Computed values

Crystal & Space group & Case & Method & Remark & Result \\
\hline
SmVO3 & P21/c & - & HSE & 4f levels left out & computed band gap 2.79 eV \\
Zn$_{2}$Pt$_{2}$Ti & Cmmm & - & r²SCAN & - & field gradient Vzz (Pt) -16.1 ×10²¹ V/m²; field gradient's asymmetry (Pt) 0.30 \\
Nb$_{2}$LaRb$_{2}$O$_{7}$Cl & P4/mmm & mobile holes (h⁺) & HSE06 + spin-orbit coupling & - & Seebeck coefficient at 300 K (doping 1e+18 per cm³) 721 μV/K; Seebeck coefficient at 300 K (doping 1e+19 per cm³) 522 μV/K; Seebeck coefficient at 300 K (doping 1e+20 per cm³) 324 μV/K; Seebeck coefficient at 300 K (doping 1e+21 per cm³) 128 μV/K \\
YScPt2Ga2 & P-3m1 & - & r²SCAN & - & field gradient Vzz (Pt) 39.5 ×10²¹ V/m²; field gradient's asymmetry (Pt) 0.00 \\
ordered Sr$_{0.5}$Ca$_{0.5}$Au$_{2}$ & Immm & 197Au nuclear gamma resonance (NGR) spectrum & r²SCAN & - & quadrupole splitting (Au) 2.52 mm/s; field gradient Vzz (Au) 23.4 ×10²¹ V/m²; field gradient's asymmetry (Au) 0.27 \\
La$_{2}$SrC & P-3m1 & - & r²SCAN & - & cohesive energy 4.42 eV/atom; states at Fermi level 0.91 per eV per atom; unenhanced Sommerfeld coefficient 8.60 mJ/(mol K²); density 4.60 g/cm³ \\
PtSiS & Pca2$_{1}$ & - & r²SCAN & - & hole polaron mass 0.49 m_e \\
Rb2PbHg2Se4 & C2/m & - & r2SCAN+rVV10 & - & field gradient Vzz (Hg) 22.8 ×10²¹ V/m²; field gradient's asymmetry (Hg) 0.75; quadrupole coupling size (Hg) 214 MHz; highest NQR line (Hg) 116 MHz \\
SrRuOsO6 & P312 & - & r²SCAN & - & rms displacement at 298 K (O, c) 0.098 Å; rms displacement at 298 K (O, perpendicular to c) 0.087 Å \\
Fe$_{6}$BC & Pmc2$_{1}$ & - & r2SCAN + spin-orbit coupling & - & orbital moments (spins along c, C) -0.002 μB; orbital moments (spins along b, C) -0.003 μB \\
PdV2S4 & P-1 & - & r2SCAN + spin-orbit coupling & - & orbital moments (spins along [0.86 1 −0.83], Pd) -0.004 μB; orbital moments (spins along [0.86 1 −0.83], V) -0.015 μB \\
Tl(0001) on LiGaO2(100) (β-NaFeO2 structure) & - & - & r2SCAN+rVV10 & this method failed a lab check: a work of adhesion's change between two substrates & work of separation 0.38 J/m²; work of adhesion (at most twice the metal's surface energy) 0.38 J/m²; contact angle 101 degrees \\
ordered Hf$_{0.25}$Zr$_{0.75}$O$_{2}$ & I-42m & Cr at the Hf position, in the growth that favours it most & r2SCAN with HSE06 band edges & - & formation energy with Fermi level at valence band top (charge +2) -2.96 eV; formation energy with Fermi level at valence band top (charge +1) -1.03 eV; formation energy with Fermi level at valence band top (charge 0) 1.03 eV; formation energy with Fermi level at valence band top (charge -1) 3.67 eV; formation energy with Fermi level at valence band top (charge -2) 8.39 eV; formation energy with Fermi level at valence band top (charge -4) 19.45 eV \\
Hf$_{2}$BaO$_{5}$ & C2/m & K at the Ba position, site 2a at 0 0 0, in the growth that favours it most & r2SCAN with HSE06 band edges & further charges may be stable & formation energy with Fermi level at valence band top (charge 0) 0.75 eV \\
C$_{26}$H$_{26}$Cu$_{2}$N$_{8}$O$_{8}$ & P-1 & - & r2SCAN+rVV10 & - & layer net moment 2 μB per formula unit \\
FeCaCl$_{6}$ & C2/c & - & r2SCAN+U+rVV10 & - & electron mass (at 18° from the normal to the ab plane) 2.7 m_e; electron mass (at 18° from a) 25 m_e \\